DFT results

formula  space group  system  functional  remark  result
orthorhombic CaAu5GaGe  Imm2  -  HSE06  -  density of states within about 0.4 eV of the Fermi level 0.302 states/eV per atom
monoclinic Tl3In3Ga2C6  Pm  -  r2SCAN  -  density of states within about 0.4 eV of the Fermi level 0.137 states/eV per atom
tetragonal Sc4TiIn5  P4/mmm  (110) facet, 6.6 Å thick film  HSE06  -  calculated band gap 0.00 eV
NiAgZn4  -  (100) slab, ~13 Å thick ({001} of the parent tetragonal lattice), outermost Zn replaced by Cd  HSE06  -  density of states within about 0.2 eV of the Fermi level 0.314 states/eV per atom
Eu2Zn3In  Cm  -  r2SCAN  -  volume 23.4 Å³/atom
tetragonal Cu2GaAsSe4  I-42m  (100) facet, 11.4 Å thick film  BEEF-vdW  -  work function 5.78 eV
CaBe2Ge2-type ThCo2P2  -  Sb on the P site (Sb(P)) (4-fold site), site fraction 1/12  r2SCAN  -  density of states within about 0.4 eV of the Fermi level 0.357 states/eV per atom; spin polarisation near the Fermi level 5.12 %; net spin moment of the cell 4.169 μB; largest spin moment on one atom 0.977 μB
LaZn2GaGe  Imm2  (010) surface, 8.6 Å film  r²SCAN+SOC  -  surface energy 0.94 J/m2
Ag7Cu  P4/mmm  neutral Ag vacancy (site 2 of 4), 32-atom cell  r²SCAN+SOC  -  density of states within about 0.4 eV of the Fermi level 0.270 states/eV per atom
tetragonal Y3PdAg2  P4/mmm  Ni on the Pd site (Ni(Pd)), site fraction 1/4  r2SCAN  -  density of states within about 0.4 eV of the Fermi level 0.693 states/eV per atom
monoclinic Hf2Ta3Si4  P21/c  -  r2SCAN  -  calculated band gap 0.00 eV
TiRhPtZn  I-4m2  (100) surface, 6.0 Å film  r2SCAN  -  density of states within about 0.2 eV of the Fermi level 0.793 states/eV per atom
tetragonal Ca2AuGa  P4/mmm  (110) facet, 10.1 Å thick film  HSE06  doubtful  work function 2.96 eV
tetragonal Pt12PdIn3  P4/mmm  neutral Pd-on-In antisite (Pd(In)) (site 2 of 2), 32-atom simulation cell  r²SCAN+SOC  -  density of states within about 0.4 eV of the Fermi level 0.866 states/eV per atom
tetragonal CaPtIn5  P4/mmm  Ag on the In site (Ag(In)) (11-fold site), site fraction 1/20  r²SCAN+SOC  doubtful: it includes the strain energy of another functional's geometry  substitution energy 0.33 eV
cubic Ca2RuH6  Fm-3m  -  WC  -  longitudinal speed of sound in a polycrystal 5.902 km/s; transverse speed of sound in a polycrystal 3.598 km/s; elastic Debye temperature 547.5 K